Computed values

At the LDA level, Rb2WCl6 [Fm-3m, No. 225] (on the lattice of Cs2WCl6) shows a computed band gap of 0.00 eV.